Calculated properties

| compound | space group | case | method | result |
|---|---|---|---|---|
| Cd2ZnSeTe2 | P3m1 | +1.5% biaxial strain in the (0001) plane | GGA-PBE | electron effective mass 0.07 m_e |
| Ga1 Te1 | - | 2D form, biaxial in-plane strain ε = +0.75% | GGA-PBEsol | mean distance to the nearest neighbour 2.556 Å; height between the outermost atoms 4.960 Å; shortest distance from Ga to its first shell of neighbours 2.438 Å; longest distance from Ga to its first shell of neighbours 2.673 Å |